DFT results

According to RPBE//rev-vdW-DF2, the reaction H2* → 2 H* on Ru(0001) precovered with 2.5 chd per nm² (1.59 nm² cell, chd: 1,3-cyclohexadiene) (remark: the clean surface's cell may differ in width) has a difference in gas-referenced transition-state energy between the covered and clean surfaces (covered − clean) of 0.27 eV.
According to r2SCAN+rVV10//rev-vdW-DF2, the step MoO2Br2* + B* → MoO2Br* + BBr* on Mo(110) with a preadsorbed B coverage of 23.2 nm⁻² (1.12 nm² cell) (remark: the same calculation in rev-vdW-DF2 missed its lab check on clean surfaces' barriers; only an estimate, as no saddle converged; it binds differently on the clean surface) has a difference in gas-referenced transition-state energy between the covered and clean surfaces (covered − clean) of 3.64 eV.
According to RPBE//rev-vdW-DF2, CCHC* → CHC* + C* on O-precovered Rh(111) (13.9 O/nm²) (1.01 nm² cell) (remark: the saddle has no imaginary mode on a rigid slab; the surface itself rearranges; the layer rearranges into a higher form than its reference, and a lower one may exist; the barrier may be too low, as DFT didn't follow the whole path) has a difference in gas-referenced transition-state energy between the covered and clean surfaces (covered − clean) of 4.57 eV.
At the rev-vdW-DF2 level, the reaction Al(CH3)3* → Al(CH3)2* + CH3* on Al/Ni-terminated NiAl(110) precovered with 2.4 acac per nm² (1.64 nm² cell, acac: acetylacetonate) (remark: this method missed its lab check on clean surfaces' barriers; the clean surface's cell may differ in width) shows a difference in gas-referenced transition-state energy between the covered and clean surfaces (covered − clean) of 0.45 eV.
According to RPBE//rev-vdW-DF2, the reaction Co(CH3NC(CH3)NCH2)* → Co* + CH3NC(CH3)NCH2* on Co/Si-terminated CoSi(100) precovered with 6.8 SiCl per nm² (1.17 nm² cell) (remark: the layer has a lower arrangement that the search missed; the saddle has no imaginary mode on a rigid slab; the layer rearranges into a lower form than its reference; it binds differently on the clean surface) has a difference in gas-referenced transition-state energy between the covered and clean surfaces (covered − clean) of 1.11 eV.
According to optB88-vdW//rev-vdW-DF2, Si3H8* → SiH3SiHSiH3* + H* on Si-terminated tetragonal MoSi2(112) with 16.9 preadsorbed Si atoms/nm² (1.24 nm² cell) (remark: the same calculation in rev-vdW-DF2 missed its lab check on clean surfaces' barriers; the layer has a lower arrangement that the search missed; the surface itself rearranges; counts from the reactant's rearranged layer; it binds differently on the clean surface) has a difference in gas-referenced transition-state energy between the covered and clean surfaces (covered − clean) of -0.14 eV.
At the RPBE//rev-vdW-DF2 level, the reaction Ir(acac)(CO)2* → Ir(CH3C(O)CC(CH3)O)(CO)2* + H* on Ir(111) precovered with 5.0 O per nm² (1.61 nm² cell, acac: acetylacetonate) (remark: the clean surface's cell may differ in width) shows a difference in gas-referenced transition-state energy between the covered and clean surfaces (covered − clean) of 1.01 eV.
At the RPBE//rev-vdW-DF2 level, the reaction Ni(CH2CHCH2)(Cp)* → Ni(CH2CHCH2)* + (Cp)* on Ni/Si-terminated NiSi(111) precovered with 13.0 Si per nm² (1.16 nm² cell) (remark: the clean surface was searched harder than the layer; DFT didn't follow the whole path; it binds differently on the clean surface; the clean surface's value is doubtful) shows a difference in gas-referenced transition-state energy between the covered and clean surfaces (covered − clean) of 1.32 eV.
According to r2SCAN+rVV10//rev-vdW-DF2, the reaction SiH2Cl2* → SiH2Cl* + Cl* on Si-terminated CoSi2(111) precovered with 6.3 CH2CHCH2 per nm² (1.12 nm² cell) (remark: the same calculation in rev-vdW-DF2 missed its lab check on clean surfaces' barriers; the layer rearranges into a higher form than its reference, and a lower one may exist; the search may have missed a lower arrangement of the layer; the clean surface was searched harder than the layer; only an estimate, as no saddle converged; it binds differently on the clean surface) has a difference in gas-referenced transition-state energy between the covered and clean surfaces (covered − clean) of 6.51 eV.
At the rev-vdW-DF2 level, the reaction Si2H6* + Br* → SiH3SiH2* + HBr* on Si-terminated C54-TiSi2(111) precovered with 8.8 Br per nm² (1.36 nm² cell) (remark: this method missed its lab check on clean surfaces' barriers; the layer has a lower arrangement that the search missed; the barrier may be too high, as the path starts above the reactants' lowest state; the surface itself rearranges; the layer rearranges into a lower form than its reference; the search may have missed a lower arrangement of the layer; may include a further rebuilding of the surface; the layer is metastable; it binds differently on the clean surface) shows a difference in gas-referenced transition-state energy between the covered and clean surfaces (covered − clean) of 1.49 eV.